Zn replacing Al (Zn_Al) in AlIn2Sb3 [Cmc21] (1 out of 4) was studied in vdW-DF2 (remark: doubtful: it includes the strain energy of another functional's geometry), where its energy of substitution equals 0.22 eV.
Within TM, Ni replacing Co (Ni_Co) in Al5Co2Ti [I4/mmm] (1 out of 8) (remark: doubtful: it includes the strain energy of another functional's geometry) is found to have an energy of substitution of -0.17 eV.
In replacing Al (In_Al) (site 2 of 2) in AlGa2N3 [Pm] (1 out of 8) was studied in LDA (remark: doubtful: it includes the strain energy of another functional's geometry), where its energy of substitution equals 3.52 eV.
Within r2SCAN+SOC, Cd replacing Ti (Cd_Ti) (7-fold site) in Ti5Se4 [I4/m] (1 out of 15) (remark: doubtful: it includes the strain energy of another functional's geometry) is found to have an energy of substitution of 2.41 eV.
Within r2SCAN, Si replacing N (Si_N) (next to 4 In) in GaIn4N5 [I-4] (1 out of 15) is found to have an energy of substitution of 3.64 eV.
Within HSE06, Cu replacing Ag (Cu_Ag) in lenaite (silver iron sulfide) (1 out of 16) (remark: doubtful: it includes the strain energy of another functional's geometry) is found to have an energy of substitution of -0.20 eV.
Within r2SCAN, Se replacing Cl (Se_Cl) in CsClF2 [C2/m] (1 out of 8) is found to have an energy of substitution of 0.40 eV.
Within LAK, Sr replacing Na (Sr_Na) in NaH3PNO3 [P63] (1 out of 6) (remark: doubtful: it includes the strain energy of another functional's geometry) is found to have an energy of substitution of 1.15 eV.
As replacing O (As_O) (next to 2 Mo and 1 Zn) in Mo3Zn2O8 [P63mc] (1 out of 16) was studied in HSE06 (remark: doubtful: it includes the strain energy of another functional's geometry), where its energy of substitution equals 5.78 eV.
Within PBEsol, Li replacing Pt (Li_Pt) in Pt2Si (diplatinum silicide) [I4/mmm] (1 out of 32) is found to have an energy of substitution of 0.73 eV.
Within MACE-MPA-0 (machine-learned potential), N substituting for O in antiperovskite Ba3SnO [Pm-3m] (1 in 8) is found to have an energy of substitution of 4.11 eV.
Ni replacing Cu (Ni_Cu) in Cu2MgSiSe4 [Pmn21] (1 out of 8) was studied in PET-OMat-S (machine-learned potential), where its energy of substitution equals 0.64 eV.
Re substituting for Ta (site 2 of 2) in 6R-TaSe2 [R3m] (1 in 8) was studied in PBEsol (remark: doubtful: it includes the strain energy of another functional's geometry), where its energy of substitution equals 1.08 eV.
As replacing S (As_S) (site 2 of 2) in Pt3S2Se2Te2 [P3m1] (1 out of 8) was studied in LDA (remark: doubtful: it includes the strain energy of another functional's geometry), where its energy of substitution equals -0.07 eV.
Within r2SCAN, Ge substituting for In in LiCuIn2Se4 [I-42m] (1 in 8) is found to have an energy of substitution of 1.76 eV.
Within PBEsol, Cl replacing Br (Cl_Br) (next to 2 K, 3 Rb and 1 Tl) in TlKRb2Br4 [P2/m] (1 out of 16) is found to have an energy of substitution of -0.23 eV.